Calculated properties

Compound  Space group  Theory  Remark  Calculated band gap [eV]
MnMgCaO4F  C2/c  DFT-HSE06  -  3.50
MoHg3Se2F6  P-1  r²SCAN+U  -  1.42
Cr2PrRbO8  P-3m1  DFT-r2SCAN  4f levels left out  3.01
ZnMgK2P2  Ibam  DFT-HSE06  -  2.06